LiNbO3-type LiTaO3, Au dopant on a Ta site (Au_Ta) by HSE06 => nearest-neighbour Au–O distance, charge state +1 1.94 Å, Au dopant offset from the lattice site at q = +1 0.14 Å, nearest-neighbour Au–O distance, charge state 0 1.97 Å, Au dopant offset from the lattice site at q = 0 0.11 Å, nearest-neighbour Au–O distance, charge state -1 1.97 Å, Au dopant offset from the lattice site at q = -1 0.09 Å
Pb2ZrTiO6 (R3m), Au dopant on a Zr site (Au_Zr) by HSE06 (remark: this charge state isn't settled) => nearest-neighbour Au–O distance, charge state +4 1.94 Å, Au dopant offset from the lattice site at q = +4 0.30 Å, nearest-neighbour Au–O distance, charge state +3 1.96 Å, Au dopant offset from the lattice site at q = +3 0.27 Å, nearest-neighbour Au–O distance, charge state +1 1.95 Å, Au dopant offset from the lattice site at q = +1 0.30 Å
hexagonal La2O3 (P-3m1), Au dopant on a La site (Au_La) by DD-RSH-CAM => nearest-neighbour Au–O distance, charge state 0 1.96 Å, Au dopant offset from the lattice site at q = 0 1.10 Å, nearest-neighbour Au–O distance, charge state -2 2.01 Å, Au dopant offset from the lattice site at q = -2 1.07 Å, nearest-neighbour Au–O distance, charge state -4 3.01 Å, Au dopant offset from the lattice site at q = -4 1.00 Å
orthorhombic perovskite PbZrO3 (Pbam), interstitial Au atom (Au_i) by r2SCAN => nearest-neighbour Au–O distance, charge state +3 2.01 Å, nearest-neighbour Au–O distance, charge state +1 2.06 Å, nearest-neighbour Au–O distance, charge state -1 2.61 Å
hexagonal GeO2, Au dopant on a Ge site (Au_Ge) by DD-RSH-CAM => nearest-neighbour Au–O distance, charge state 0 1.92 Å, Au dopant offset from the lattice site at q = 0 0.20 Å, nearest-neighbour Au–O distance, charge state -1 1.96 Å, Au dopant offset from the lattice site at q = -1 0.12 Å, nearest-neighbour Au–O distance, charge state -2 1.96 Å, Au dopant offset from the lattice site at q = -2 0.95 Å
normal spinel MgAl2O4, Au dopant on a Mg site (Au_Mg) by r2SCAN (remark: this charge state isn't settled) => nearest-neighbour Au–O distance, charge state +1 1.93 Å, Au dopant offset from the lattice site at q = +1 0.45 Å
ordered Mg0.5Zn0.5O (Pmc21), Au dopant on a Mg site (Au_Mg), ordered alloy by DD-RSH-CAM => nearest-neighbour Au–O distance, charge state +3 1.94 Å, Au dopant offset from the lattice site at q = +3 1.19 Å, nearest-neighbour Au–O distance, charge state +2 1.97 Å, Au dopant offset from the lattice site at q = +2 0.46 Å, nearest-neighbour Au–O distance, charge state +1 2.06 Å, Au dopant offset from the lattice site at q = +1 0.27 Å
α-Ga2O3, interstitial Au atom (Au_i) by r2SCAN (remark: the guest may have taken a host atom's site; this charge state isn't settled) => nearest-neighbour Au–O distance, charge state +3 2.08 Å